DFT results

We ran DFT-HSE06 on a gallium vacancy defect in cubic GaAs (charge -1, spin 1, about C3v symmetry, nucleus: As with 4 Ga at 2.45 to 2.48 Å, 4.13 Å from the atom with the most spin, mean of 6 alike) (remark: probably depends on the cell's size; the isotropic part lacks core polarization; in a test radical the isotropic part was over 25% off the all-electron value) and found that its arsenic-75 hyperfine tensor eigenvalue with the smallest absolute value is -0.06 MHz, its ⁷⁵As A-tensor principal value (second largest in magnitude) is -0.46 MHz and its largest-magnitude principal value of the ⁷⁵As hyperfine tensor is 25.6 MHz.
When a pair made of phosphorus at the silicon position and arsenic at the silicon position in alpha-quartz SiO2 (charge +1, spin 1/2, about C1 symmetry, nucleus: As with 4 O at 1.72 to 2.01 Å, part of the defect and with the most spin) is calculated with DFT-HSE06 (remark: this charge is never the stable one; the isotropic part lacks core polarization; in a test radical the isotropic part was over 25% off the all-electron value), the arsenic-75 hyperfine tensor eigenvalue with the smallest absolute value is 4419 MHz, the ⁷⁵As A-tensor principal value (second largest in magnitude) is 4457 MHz and the largest-magnitude principal value of the ⁷⁵As hyperfine tensor is 4719 MHz.